CuAu-ordered copper indium sulfide, +1% biaxial strain in (001), no Poisson relaxation by PET-MAD-S 1.6+D3(BJ) (machine-learned potential) → E_strain 2.062 meV atom⁻¹, half-trace of the in-plane stress tensor (compression negative) 1.545 GPa
trigonal CaINSr in No. 164, -1% (0001) biaxial strain by AM05 → E_strain 1.821 meV atom⁻¹, half-trace of the in-plane stress tensor (compression negative) -1.227 GPa
SnSi2 in I-4m2, -2% biaxial strain in the (001) plane by PBEsol → E_strain 7.889 meV atom⁻¹, half-trace of the in-plane stress tensor (compression negative) -2.575 GPa
tetragonal Cu8NiPt in No. 83, -0.8% (001) biaxial strain by PBEsol → E_strain 0.682 meV atom⁻¹, half-trace of the in-plane stress tensor (compression negative) -1.308 GPa
graphite (carbon) in No. 194, ε_[1-100] = -1%, uniaxial by rVV10 → E_strain 3.125 meV atom⁻¹, σ (uniaxial, tension positive) -10.47 GPa
fluorite-type In2Pt, ε_[110] = +0.75%, uniaxial by MACE-MPA-0 (machine-learned potential) → E_strain 0.313 meV atom⁻¹, σ (uniaxial, tension positive) 0.594 GPa
YScAu2Ge2 in P3m1, +1.6% biaxial strain in the (0001) plane, other dimensions held by PET-OMat-S (machine-learned potential) → E_strain 7.868 meV atom⁻¹, half-trace of the in-plane stress tensor (compression negative) 3.753 GPa
B2 ruthenium aluminide, -1% (110) biaxial strain by PET-MAD-S 1.6 (machine-learned potential) → E_strain 3.336 meV atom⁻¹, half-trace of the in-plane stress tensor (compression negative) -4.149 GPa
tetragonal ordered In0.5Ga0.5Sb in No. 115, +1.8% [110]/[001] shear strain by LDA → E_strain 0.951 meV atom⁻¹, shear stress component 0.563 GPa
hexagonal copper aluminum disulfide in No. 194, ε_[11-20] = -1.2%, uniaxial by r2SCAN → E_strain 0.943 meV atom⁻¹, σ (uniaxial, tension positive) -1.375 GPa
tetragonal Al2As3Ga in No. 119, ε_[001] = -1%, uniaxial by PBEsol → E_strain 0.529 meV atom⁻¹, σ (uniaxial, tension positive) -0.720 GPa
rhombohedral CrF6Y in No. 148, -1.5% (0001) biaxial strain by PET-OMat-S (machine-learned potential) → E_strain 0.647 meV atom⁻¹, half-trace of the in-plane stress tensor (compression negative) -0.191 GPa
ilmenite magnesium titanate, ε_[1-100] = -2.4%, uniaxial by CHGNet 0.3.0 (machine-learned potential) → E_strain 3.448 meV atom⁻¹, σ (uniaxial, tension positive) -4.390 GPa
Ba2N2Br in C2/c, -2.4% uniaxial strain along [100] by PET-MAD-S 1.6 (machine-learned potential) → E_strain 1.835 meV atom⁻¹, σ (uniaxial, tension positive) -0.957 GPa
tetragonal Ag2GeHgS4 in No. 121, -3% (001) biaxial strain by LDA → E_strain 7.288 meV atom⁻¹, half-trace of the in-plane stress tensor (compression negative) -1.825 GPa
rhombohedral Al4SSb4Zn in No. 160, +2.25% [0001]/[1-100] shear strain by r2SCAN → E_strain 1.185 meV atom⁻¹, shear stress component 0.605 GPa
wurtzite zinc sulfide, +3% [0001]/[11-20] shear strain by Stillinger-Weber (force field) → E_strain 1.166 meV atom⁻¹, shear stress component 0.638 GPa
tetragonal HfO8Sn3 in No. 115, ε_[001] = -0.5%, uniaxial by r2SCAN → E_strain 0.157 meV atom⁻¹, σ (uniaxial, tension positive) -0.720 GPa
hexagonal CuS7SnY3 in No. 173, +3% biaxial strain in (0001), no Poisson relaxation by PBEsol → E_strain 17.54 meV atom⁻¹, half-trace of the in-plane stress tensor (compression negative) 4.269 GPa
AgCu5 in P4/mmm, +1.5% uniaxial strain along [110] by EAM (force field) → E_strain 0.763 meV atom⁻¹, σ (uniaxial, tension positive) 1.306 GPa
hexagonal Cu2Ga3La in No. 191, -1.6% (10-10) biaxial strain by AM05 (remark: doubtful) → E_strain 5.852 meV atom⁻¹
monoclinic Pt5Ta in No. 12, -1.5% (001) biaxial strain by MACE-MPA-0 (machine-learned potential) → E_strain 8.080 meV atom⁻¹, half-trace of the in-plane stress tensor (compression negative) -5.506 GPa
tetragonal AgCl4Cu3 in No. 121, -1.6% (001) biaxial strain by PBEsol → E_strain 0.807 meV atom⁻¹, half-trace of the in-plane stress tensor (compression negative) -0.401 GPa
trigonal S4SnTi in No. 156, -3% (0001) biaxial strain by r2SCAN+rVV10 → E_strain 22.46 meV atom⁻¹, half-trace of the in-plane stress tensor (compression negative) -5.885 GPa